Simulation summary

Calculations on BeAl2Te3Se (P1) (-1.5% uniaxial strain along [100]) with HSE06 yield a theoretical bandgap energy of 2.43 eV.

With r2SCAN, we obtain for cubic Li3PTe4 (I-43m, #217) an E_form of -0.54 eV atom⁻¹.

Calculations on rhombohedral platinum carbide Pt3C (R-3c, #167) with PBEsol yield a density of electronic states g(E) within roughly 0.4 eV on either side of the Fermi level of 0.483 states/eV per atom, a second-order elastic constant C11 of 280.0 GPa, a second-order elastic constant C12 of 274.4 GPa, a second-order elastic constant C13 of 235.7 GPa, a second-order elastic constant C33 of 317.6 GPa and a second-order elastic constant C44 of 73.09 GPa.

Calculations on ZrSe3 (P21/m) (-2% uniaxial strain along [010]) with LDA (remark: doubtful: the gap is so narrow that the bands may be crossed or inverted) yield a theoretical lowest direct band-gap energy E_dir of 0.292 eV.

Calculations on orthorhombic HfZn5 intermetallic (Cmmm, #65) with PBEsol yield a Debye temperature from elastic constants of 327.0 K.

Calculations on LaNi2As2 (I4/mmm) with PBEsol yield a mean atomic volume of 16.7 Å3/atom.

Calculations on rhombohedral yttrium nickel germanide YNiGe2 (R-3m, #166) with PBEsol yield a second-order elastic constant C13 of 72.54 GPa, a second-order elastic constant C33 of 145.4 GPa, a second-order elastic constant C44 of 68.50 GPa, a direction-averaged Drude plasma frequency of 4.353 eV, an intraband plasma energy for polarisation parallel to the basal plane of 4.304 eV and an ωp ∥ c of 4.448 eV.

With SevenNet-l3i5 (machine-learned potential), we obtain for tetragonal Cu2PSe4 (I-42m, #121) a Voigt–Reuss–Hill shear modulus of 11.44 GPa, a Young's modulus E in the Hill approximation of 30.90 GPa, a second-order elastic constant C11 of 44.24 GPa, a second-order elastic constant C12 of 27.72 GPa, a second-order elastic constant C13 of 31.12 GPa and a second-order elastic constant C33 of 42.01 GPa.